{"formula": "bixbyite In2O3", "sg": "Ia-3", "case": "Ge on In's site next to Mg on In's site, charge +1, spin 1/2, on the In site with 6 O at a mean 2.18 Å and the In site with 6 O at a mean 2.19 Å, about C1 symmetry, nucleus: Mg with 6 O at 2.09 to 2.28 Å, part of the defect, 2.12 Å from the atom with the most spin", "xc": "DD-PBE0 on HSE06 geometries", "remark": "a lower, rearranged state exists; the isotropic part lacks core polarization", "isotropic ²⁵Mg hyperfine coupling a [MHz]": 3.73, "axial ²⁵Mg hyperfine coupling b (A∥ = a + 2b) [MHz]": -0.23}
{"formula": "Si(100)-(2×1) with the dangling bond of every dimer atom saturated by one F", "case": "surface F atom (bonded to Zr of the adsorbate; 0.5 Å above the adsorbate-free surface's top heavy atom) beside reacted ZrCp(NMe2)3 (split into C9H17FN2Zr (with F from the slab, on F) and C2H6N (on Si)), coverage 0.85 per nm²", "xc": "PBEsol ΔSCF on r2SCAN+rVV10 geometries", "remark": "its lab check passed, but had no case like this; other products may be lower", "core-level F 1s binding energy (from the vacuum level of the adsorbate-free surface, calibrated to one measured line) [eV]": 689.56}
{"formula": "ordered GeSe0.25S0.75", "sg": "P-1", "case": "ruthenium replacing germanium, an ordered alloy, on the 2i site with 3 S neighbours at a mean 2.44 Å", "xc": "HSE06 hybrid DFT", "highest stable charge [e]": 0.00, "lowest stable charge [e]": -2}
{"formula": "CaF2", "sg": "Fm-3m", "case": "sodium replacing calcium, net spin 1 μB at charge 0 and 0 μB at charge -1", "xc": "HISS", "mass-weighted displacement ΔQ between the charge states (0/-1) [amu^½ Å]": 4.29, "largest displacement of an atom between the charge states (0/-1) [Å]": 0.47}